First-principles data

## beta-gallium sesquioxide, under biaxial strain of +3% in the (010) plane
r2SCAN results
frequency of the lowest Γ-point optical mode (negative values denote imaginary frequencies): 108.2 cm-1
average high-frequency dielectric constant: 3.863
long-wavelength index of refraction (isotropic average): 1.966
observed: unstrained Ga2O3 (C2/m): electronic permittivity 3.7 (from n squared), refractive index 1.93

## Si2CGe in Fmm2, #42, -2.4% [001] uniaxial strain, lateral dimensions fixed
GFN1-xTB (tight binding) results
frequency of the lowest Γ-point optical mode (negative values denote imaginary frequencies): 131.1 cm-1

## ordered Cd0.25Hg0.75Se0.75Te0.25 in R3m, #160
Stillinger-Weber (force field) results
frequency of the lowest Γ-point optical mode (negative values denote imaginary frequencies): 61.11 cm-1

## AlIn2GaO6 in P-6m2
PBEsol results
frequency of the lowest Γ-point optical mode (negative values denote imaginary frequencies): 87.22 cm-1
average high-frequency dielectric constant: 4.289
c-axis lattice thermal conductivity at 300 K: 17.38 W m-1 K-1
long-wavelength index of refraction (isotropic average): 2.071
Δn (ne − no): -0.027

## NbVN2 in P3m1, #156
HSE06 results
frequency of the lowest Γ-point optical mode (negative values denote imaginary frequencies): 125.8 cm-1

## IrPt in P4/nmm, #129, using the FePt cell parameters
PBEsol results
frequency of the lowest Γ-point optical mode (negative values denote imaginary frequencies): 116.8 cm-1

## K2Ba2AsP in P-4m2
PBEsol results
frequency of the lowest Γ-point optical mode (negative values denote imaginary frequencies): 57.77 cm-1

## Ag3As11 in Cm, #8, (001) in-plane biaxial strain of +2%, no out-of-plane cell relaxation
r2SCAN results
frequency of the lowest Γ-point optical mode (negative values denote imaginary frequencies): 36.24 cm-1

## In4Al2AsPSb4 in C2, at 2 GPa
HSE06 results
frequency of the lowest Γ-point optical mode (negative values denote imaginary frequencies): 40.39 cm-1

## Nb3Mo3CuAl in Pmm2
PET-OMat-S (machine-learned potential) results
frequency of the lowest Γ-point optical mode (negative values denote imaginary frequencies): 63.15 cm-1

## Sn5GeSi3C3 in Cm, #8
PBEsol results
frequency of the lowest Γ-point optical mode (negative values denote imaginary frequencies): 66.45 cm-1

## Cd2HgSTe2 in Cm, #8
r2SCAN results
frequency of the lowest Γ-point optical mode (negative values denote imaginary frequencies): 25.73 cm-1
κl,avg (300 K): 1.323 W m-1 K-1
direction-averaged lattice contribution to the thermal conductivity at 300 K with every element isotopically pure: 1.329 W m-1 K-1